GaAl3Ba2Se8 (Pm) by AM05 (remark: doubtful: it includes the strain energy of another functional's geometry) => ΔH_mix relative to BaGa2Se4 (Cccm) and BaAl2Se4 (Cccm) 0.309 meV per atom
GaAlBaSe4 (Ama2) by DFT-HSE06 (remark: doubtful: it includes the strain energy of another functional's geometry) => ΔH_mix relative to BaGa2Se4 (Cccm) and BaAl2Se4 (Cccm) 1.008 meV per atom